{"formula": "ZrTeSe2", "sg": "Pmn21", "xc": "r2SCAN+rVV10", "theoretical density [g/cc]": 6.01, "decomposition energy (negative if stable) [meV per atom]": 48, "atomization energy per atom [eV/atom]": 4.60}
{"formula": "SrNi3Sb3", "sg": "Pm-3", "xc": "r²SCAN", "theoretical density [g/cc]": 6.42, "decomposition energy (negative if stable) [meV per atom]": 192, "atomization energy per atom [eV/atom]": 3.63, "DOS(EF) [per eV per atom]": 0.67}
{"formula": "Na3SnBi2", "sg": "Cmcm", "xc": "r²SCAN", "theoretical density [g/cc]": 6.09, "decomposition energy (negative if stable) [meV per atom]": 54, "atomization energy per atom [eV/atom]": 2.16, "DOS(EF) [per eV per atom]": 0.44}
{"formula": "Be3PoTe2", "sg": "Imm2", "xc": "r2SCAN+rVV10", "theoretical density [g/cc]": 5.83, "decomposition energy (negative if stable) [meV per atom]": 2, "atomization energy per atom [eV/atom]": 3.52}
{"formula": "OsBeGe", "sg": "P4/nmm", "xc": "r²SCAN", "theoretical density [g/cc]": 11.87, "decomposition energy (negative if stable) [meV per atom]": 118, "atomization energy per atom [eV/atom]": 5.35}
{"formula": "MgZr4N6", "sg": "C2/m", "xc": "r²SCAN", "theoretical density [g/cc]": 5.59, "decomposition energy (negative if stable) [meV per atom]": 66, "atomization energy per atom [eV/atom]": 6.51}
{"formula": "HoRuGe", "sg": "Pnma", "xc": "r²SCAN", "theoretical density [g/cc]": 10.23, "decomposition energy (negative if stable) [meV per atom]": 48, "DOS(EF) [per eV per atom]": 0.75}
{"formula": "LuVRu2", "sg": "Fm-3m", "xc": "HSE06", "theoretical density [g/cc]": 11.39, "decomposition energy (negative if stable) [meV per atom]": 132}
{"formula": "AlSBr", "sg": "P213", "xc": "r²SCAN", "theoretical density [g/cc]": 2.75, "decomposition energy (negative if stable) [meV per atom]": 37, "atomization energy per atom [eV/atom]": 3.87}
{"formula": "indium antimonide-I", "measured": "density 5.78 g/cm³ (cubic), cohesive energy 538 kJ/mol (zincblende, 298 K, atomization enthalpy from thermochemical data)", "xc": "r2SCAN+rVV10", "theoretical density [g/cc]": 5.67, "decomposition energy (negative if stable) [meV per atom]": -183, "atomization energy per atom [eV/atom]": 2.92}
{"formula": "Li3Hg", "sg": "Pm-3m", "xc": "r²SCAN", "theoretical density [g/cc]": 5.24, "decomposition energy (negative if stable) [meV per atom]": 20, "atomization energy per atom [eV/atom]": 1.56, "DOS(EF) [per eV per atom]": 0.36}
{"formula": "TbDyTe2", "sg": "R-3m", "xc": "r²SCAN", "theoretical density [g/cc]": 8.22, "decomposition energy (negative if stable) [meV per atom]": 37, "DOS(EF) [per eV per atom]": 0.54}
{"formula": "neodymium oxyfluoride", "sg": "P-62m", "measured": "NdOF (phase not stated): density 6.69 g/cm³", "xc": "r2SCAN+rVV10", "theoretical density [g/cc]": 7.34, "decomposition energy (negative if stable) [meV per atom]": 134}
{"formula": "ZnNi9O10", "sg": "P-1", "xc": "r2SCAN+U", "theoretical density [g/cc]": 6.80, "decomposition energy (negative if stable) [meV per atom]": 13}
{"formula": "ScZrCN", "sg": "R3m", "xc": "r²SCAN", "theoretical density [g/cc]": 5.45, "decomposition energy (negative if stable) [meV per atom]": 108, "atomization energy per atom [eV/atom]": 7.01, "DOS(EF) [per eV per atom]": 0.08}
{"formula": "aluminum arsenate", "sg": "I-4", "measured": "AlAsO4 (trigonal, P3121): density 3.36 g/cm³ (293 K, X-ray density)", "xc": "r²SCAN", "theoretical density [g/cc]": 2.82, "decomposition energy (negative if stable) [meV per atom]": 13, "atomization energy per atom [eV/atom]": 5.13}
{"formula": "Na3TlF6", "sg": "R3", "xc": "r2SCAN+rVV10", "theoretical density [g/cc]": 4.62, "decomposition energy (negative if stable) [meV per atom]": 14, "atomization energy per atom [eV/atom]": 3.74}
{"formula": "Ba3Co2F12", "sg": "Pn-3m", "xc": "r2SCAN+rVV10", "theoretical density [g/cc]": 4.93, "decomposition energy (negative if stable) [meV per atom]": 25, "atomization energy per atom [eV/atom]": 4.90}
{"formula": "ScZr2N3", "sg": "P63/mmc", "xc": "r2SCAN+rVV10", "theoretical density [g/cc]": 6.26, "decomposition energy (negative if stable) [meV per atom]": 125, "atomization energy per atom [eV/atom]": 7.10, "DOS(EF) [per eV per atom]": 0.22}
{"formula": "CaAgI3", "sg": "R-3", "xc": "r²SCAN", "theoretical density [g/cc]": 4.50, "decomposition energy (negative if stable) [meV per atom]": 22, "atomization energy per atom [eV/atom]": 2.97}
{"formula": "Mn3Co", "sg": "Immm", "xc": "r²SCAN", "theoretical density [g/cc]": 7.18, "decomposition energy (negative if stable) [meV per atom]": 46, "atomization energy per atom [eV/atom]": 3.73, "DOS(EF) [per eV per atom]": 0.49}
{"formula": "CsFeAlH6", "sg": "P312", "xc": "r2SCAN+rVV10", "theoretical density [g/cc]": 3.55, "decomposition energy (negative if stable) [meV per atom]": -16, "atomization energy per atom [eV/atom]": 2.84}
{"formula": "Zr4Mo4Ge3C5", "sg": "P-3m1", "xc": "PBEsol", "theoretical density [g/cc]": 7.84, "decomposition energy (negative if stable) [meV per atom]": 36, "DOS(EF) [per eV per atom]": 0.44}
{"formula": "Zn3CoS4", "sg": "P-43m", "xc": "r²SCAN", "theoretical density [g/cc]": 4.11, "decomposition energy (negative if stable) [meV per atom]": 15, "atomization energy per atom [eV/atom]": 3.45}